Simulation summary

DFT-PBEsol predicts that Ga2Al10As7PSb4 (Cm) has a volume of 24.7 Å³ per atom.
DFT-PBEsol predicts that the (1 0 0) surface of SnAuPd4 (C2/m) (4.2 Å film) has a work function of 4.67 eV.
DFT-PBEsol gives GaIn3Ni2Fe8 (Pm) an energy of formation of 0.01 eV per atom.
rSCAN gives a 2D form of CrSiTe3 (chromium silicon tritelluride) (R-3) (2 layers) an ionization potential of 5.25 eV.
DFT-HSE06 gives BiAu5S4 (P-1) a calculated smallest direct gap of 0.924 eV.
DFT-PBEsol gives Pd replacing Ni (next to 1 Pt and 7 Si) in Ni3PtSi5 (P3m1) (1 in 12) a substitution energy of 0.40 eV.
MACE-MPA-0+D3(BJ) (machine-learned potential) gives Se replacing Br (site 3 of 5) in CuLi4Br5 (R3m) (1 in 15) a substitution energy of 0.94 eV.
DFT-HSE06 predicts that Mo2As2P (Imm2) has a density of states within about 0.4 eV of the Fermi level of 0.197 states/eV per atom.